{"compound": "TiW3Ge8", "space_group": "Pm, no. 6", "method": "PET-MAD-S 1.6 (machine-learned potential)", "Debye temperature from elastic wave velocities [K]": 413.4}
{"compound": "copper(I) oxide (Cu2O)", "space_group": "Pn-3m, no. 224", "system": "(111) surface plane, film 7.3 angstroms in thickness", "method": "MACE-MPA-0+D3(BJ) (machine-learned potential)", "surface formation energy [J/m2]": 1.18}
{"compound": "MgScGaO4(11-20) surface", "space_group": "R3m, no. 160", "system": "film 8.2 angstroms in thickness", "method": "RPBE", "remark": "doubtful: it includes the strain energy of another functional's geometry", "surface formation energy [J/m2]": 0.99}
{"compound": "BiCuSeO", "space_group": "P4/nmm, no. 129", "system": "As dopant on a Se site, 1 out of 8", "method": "MACE-MPA-0 (machine-learned potential)", "ΔE_sub [eV]": 0.76}
{"compound": "Si3CGe2", "space_group": "P3m1, no. 156", "system": "neutral Ge vacancy defect (site 1 of 2), 24 atoms per supercell, pure elements as reference", "method": "LDA", "defect formation enthalpy ΔHf [eV]": 1.76}
{"compound": "YSc3Si6N8O6", "space_group": "Cm, no. 8", "method": "PBEsol", "theoretical density [g/cm3]": 3.747, "mean nearest-neighbour distance [Å]": 1.760, "a-axis length [Å]": 10.62, "b-axis lattice constant [Å]": 10.52, "cell length c [Å]": 4.765, "conventional-cell β [°]": 91.07}
{"compound": "niobium(V) oxide (Nb2O5)", "space_group": "Cmcm, no. 63", "observed": "Nb2O5 (phase not stated): density = 4.47 g/cm³ (given as specific gravity)", "method": "PBEsol", "theoretical density [g/cm3]": 4.513, "mean nearest-neighbour distance [Å]": 1.872, "a-axis length [Å]": 3.794, "b-axis lattice constant [Å]": 9.956, "cell length c [Å]": 10.36, "mean Nb–neighbor distance (6 nearest neighbors) [Å]": 2.008}
{"compound": "FeNi4", "space_group": "Immm, no. 71", "method": "vdW-DF-cx", "electronic DOS in a window of about ±0.2 eV centered on the Fermi energy [states/eV per atom]": 1.158, "spin polarisation of the electronic states near the Fermi level [%]": -69.68, "maximum local spin moment [μ_B]": 2.537}
{"compound": "Mn2CoNi", "space_group": "P4/mmm, no. 123", "method": "PBEsol", "magnetic moment [μB per atom]": 2.18}
{"compound": "boron nitride (BN)", "system": "thin film exposing the (110) face, ~9 Å thick, outermost B replaced by Al", "method": "HSE06@PBE", "EA [eV]": 2.39}
{"compound": "chalcopyrite CuBSe2", "space_group": "I-42d, no. 122", "method": "PBE+D3(BJ)", "remark": "doubtful: it includes the strain energy of another functional's geometry", "formation enthalpy [eV/atom]": -0.09}
{"compound": "CdHg2Zn2Te5", "space_group": "Cm, no. 8", "system": "neutral Hg antisite on the Zn site (site 2 of 2), 30 atoms per supercell, pure elements as reference", "method": "r2SCAN+SOC", "remark": "doubtful: it includes the strain energy of another functional's geometry", "defect formation enthalpy ΔHf [eV]": 0.89}